r2SCAN meta-GGA predicts that orthorhombic Nb3WCrSiB2 [Fmm2] has a net spin moment of 0.0 μ_B/atom.
HSE06 hybrid DFT predicts that CsPbF3 [R-3] has a net spin moment of 0.0 μ_B/atom.